First-principles data

Q: What does r²SCAN give for Al substituting for Rh at the Σ5 (310)[001] symmetric tilt grain boundary in CsCl-type RhAl (most stable site, one antisite atom per 0.84 nm²)?
A: The Al antisite to nearest Rh separation is 2.38 Å, the d$_{min}$(Al-Al) from the antisite atom is 2.67 Å, the QTAIM charge of the Al antisite atom is 1.37 e and the volume of the Voronoi cell centered on the antisite Al atom is 15.1 Å^3.